First-principles data

Calculations on 3R-molybdenum diselenide with TPSS (remark: doubtful: it includes the strain energy of another functional's geometry) yield a formation energy of -0.7 eV/atom. Measurements on MoSe2 (P63/mmc) find a formation enthalpy of -234.4 kJ/mol, or -0.8098 eV/atom (298 K, fluorine combustion calorimetry). Calculations on a slab model of the (11-20) surface of Ga<sub>2</sub>AlAs<sub>3</sub> (roughly 8 Å in thickness, a {110} face of the cubic parent, outermost arsenic substituted with antimony) with r2SCAN yield an EA of 4.0 eV. Calculations on a slab model of the (111) surface of sodium sulfide (Na<sub>2</sub>S) (approximately 11 Å thick, with Ag on the outermost Na sites) with BLYP yield an E<sub>vac</sub> − E<sub>VBM</sub> of 5.0 eV. Calculations on CuIn<sub>5</sub>O<sub>8</sub> in F-43m with PBEsol+D3(BJ) yield a D(E) averaged from about 0.4 eV below to about 0.4 eV above E<sub>F</sub> of 0.225 states/eV per atom.